Crystal  Functional  Remark  Result
isolated Ir adatom on Cu(110) under 3% biaxial tensile strain  r2SCAN+rVV10  not checked against measurements; the adatom is metastable, as it's lower once it enters or rearranges the surface  hopping diffusion barrier E_hop along the lowest-barrier direction 0.526 eV; hopping barrier in the direction with the second-lowest diffusion barrier 2.107 eV; adatom–surface atom exchange barrier, E_ex 0.337 eV
single Ru adatom on a (1×1) Ag bilayer on Ru(0001)  DFT-PBEsol  not checked against measurements; the adatom is metastable, as it's lower once it enters or rearranges the surface; the added element's arrangement is assumed  hopping diffusion barrier E_hop along the lowest-barrier direction 0.053 eV; adatom–surface atom exchange barrier, E_ex 0.650 eV
one adsorbed Mo atom on an Re(0001) substrate  DFT-PBEsol  the same calculation in r2SCAN+rVV10 missed its lab check on barriers  hopping diffusion barrier E_hop along the lowest-barrier direction 0.330 eV
isolated Ru(ads) on biaxially strained Ta(110) (ε = −3%, compressive)  r2SCAN+rVV10  not checked against measurements  hopping diffusion barrier E_hop along the lowest-barrier direction 0.634 eV
a single Mo adatom on one layer of pseudomorphic Au on W(110)  RPBE  not checked against measurements; the added element's arrangement is assumed  hopping diffusion barrier E_hop along the lowest-barrier direction 0.294 eV; adatom–surface atom exchange barrier, E_ex 0.282 eV
one adsorbed iridium atom on a dimerized Si(100)-(2×1) surface whose dimer atoms each carry a single chlorine atom  r2SCAN+rVV10  this method missed its lab check on barriers; the adatom is metastable, as it's lower once it enters or rearranges the surface; it may sink or react before it hops; it lies within the top layers, so is no ordinary adatom; the saddle lies beneath the surface  hopping diffusion barrier E_hop along the lowest-barrier direction 1.262 eV
one adsorbed C atom on an Co(0001) substrate  r2SCAN+rVV10  this method missed its lab check on barriers  hopping diffusion barrier E_hop along the lowest-barrier direction 0.159 eV
a single Ru adatom on Mo(110) with Ni in a quarter of its top layer  RPBE  not checked against measurements; the added element's arrangement is assumed  hopping diffusion barrier E_hop along the lowest-barrier direction 0.702 eV; adatom–surface atom exchange barrier, E_ex 1.041 eV
lone platinum adatom on Pt(111)  RPBE  the same calculation in r2SCAN+rVV10 missed its lab check on barriers  hopping diffusion barrier E_hop along the lowest-barrier direction 0.316 eV
a single Ir adatom on one layer of pseudomorphic Cu on Ir(111)  RPBE  not checked against measurements; the added element's arrangement is assumed  hopping diffusion barrier E_hop along the lowest-barrier direction 0.146 eV; adatom–surface atom exchange barrier, E_ex 0.372 eV
one adsorbed Cu atom on an Al(111) substrate  RPBE  the same calculation in r2SCAN+rVV10 missed its lab check on barriers  hopping diffusion barrier E_hop along the lowest-barrier direction 0.032 eV; adatom–surface atom exchange barrier, E_ex 0.456 eV
a single Mo adatom on one layer of pseudomorphic Ir on Rh(111)  RPBE  not checked against measurements; the added element's arrangement is assumed  hopping diffusion barrier E_hop along the lowest-barrier direction 0.520 eV
adsorbed Mn monomer on clean θ-TaN(0001) (Ta-terminated)  r2SCAN+rVV10  this method missed its lab check on barriers; the program warned about an electronic state; the slab's magnetism may be an artefact  hopping diffusion barrier E_hop along the lowest-barrier direction 0.124 eV